Computed values

When the reaction Zr(PEt3)* + 4 F* → ZrF4(PEt3)(g) at the added Zr atom (originally bonded to 6 F) on β-ZrF$_4$(100) plus one ZrF$_4$ formula unit (lateral cell area of 1.54 nm²) is calculated with HSE06-D3(BJ)//r2SCAN+rVV10 (remark: not checked against measurements; a state may be metastable), the E$_{des}$(etch product) is 2.30 eV.

When the cleavage of the Si-H bond of SiH(GeH$_3$)$_2$-H (a cluster model of SiGe) by F⁻ with NH$_4$⁺ in aqueous solution (microsolvated by 3 additional H2O, c(preassociated etchant) = 1 mol/L, associative path) is calculated with ωB97M-V/SMD//B3LYP-D4 (remark: this method missed its lab check), the E$_{el}$(reactant complex) − E$_{el}$(separated reactants) is -27.0 kJ/mol, the relative electronic energy of TS1 (Si–F bond forming, separated reactants = 0) is 12.3 kJ/mol, the electronic energy change on forming the intermediate adduct from the isolated reactants is -9.2 kJ/mol, the electronic energy of TS2 (Si–H bond cleavage and H transfer) relative to separated reactants is 53.9 kJ/mol and the ΔE$_{el}$(separated reactants → product complex) is -51.0 kJ/mol.

When a Zn atom (neighbours O at 1.89, 1.90 and 1.95 Å; nearest metal Zn at 2.83 Å; 2.84 Å from the defect) at an O vacancy (charge +2; the missing O was bonded to 4 Zn; nearest metals Zn at 2.2 Å, Zn at 2.6 Å, Zn at 2.8 Å, Ga at 3.1 Å and Zn at 3.3 Å) in amorphous ternary oxide containing gallium and zinc in a mole ratio of 1 to 2 is calculated with LAK ΔSCF on r2SCAN geometries (remark: not checked against measurements; a learned potential made the glass; includes a lasting rearrangement of the glass; without the cell's charged background, about 0.2 eV higher per unit of positive charge), the Zn 2p core-level binding energy shift relative to the Zn average in the defect-free film is 0.23 eV.

When an O atom (bonded to 1 In and 2 Ga at 1.82 to 2.20 Å) in amorphous In-Ga-Zn-O (In:Ga:Zn = 1:2:1) (quenched sample no. 6, free of defects) is calculated with LAK on r2SCAN geometries (remark: such values missed their lab check; a learned potential made the glass), the C_Q (e²qQ/h) of ¹⁷O is 3.91 MHz.

We ran PBEsol on HSE06 geometries on an O vacancy with added Cl (charge +1; 2.1 Å into the amorphous Al2O3 from the interface; nearest its centre are Cl at 0.0 Å, Al at 2.2 Å and Al at 2.4 Å) in a stack of amorphous Al2O3 on bixbyite In2O3(001) (remark: atoms' shifts narrowly missed their lab check; one small model of the interface; includes a wider rearrangement of the stack) and found that its initial-state O 1s BE shift due to the defect for the atom with the lower of 2 distinct values 3.3 Å from its center is 0.25 eV and its initial-state O 1s core-electron binding energy shift (ΔCEBE) induced by the defect on one atom lying 3.3 Å from its centre, the higher in value of 2 classes at that radius is 0.31 eV.

When the gas-phase dissociative electron attachment e⁻ + Co(EtCp)F → Co(EtCp) + F⁻ is calculated with r2SCAN-D4//ωB97X-D3(BJ) (remark: not checked against measurements), the thermodynamic threshold (T = 0 K) is 2.20 eV.

We ran PBEsol ΔSCF on r2SCAN+rVV10 geometries on a surface O atom (bonded to H and Al, and to Ga of the adsorbate; donating an H bond to O; level with the adsorbate-free surface's top heavy atom) beside intact adsorbed GaMe3 on (10-10) surface of AlN with one OH group bound to each outermost aluminum atom and one hydrogen atom to each outermost nitrogen atom (coverage 1.08 × 10¹⁴ cm⁻²) (remark: its lab check passed, but had no case like this; the surface is metastable, as it has a lower form) and found that its O 1s BE (vs. E$_{vac}$ of the adsorbate-free surface, one-point calibration to experiment) is 536.49 eV.

We ran rev-vdW-DF2 on the reaction CN* → C* + N* on Ir(211) precovered with 3.7 CHC per nm² (1.09 nm² cell) (remark: this method missed its lab check on clean surfaces' barriers; the barrier may be far too high, as the path may not begin at the reactant's lowest pose; the layer rearranges into a higher form than its reference, and a lower one may exist; the search may have missed a lower arrangement of the layer) and found that its E$_{TS}$ − E$_{IS}$, with the adsorbed reactant as initial state is 2.06 eV, its E$_a$,rev (from separately adsorbed products) is 1.48 eV and its ΔE$_{TS}$ relative to the clean surface (gas-phase reference for both) is 1.38 eV.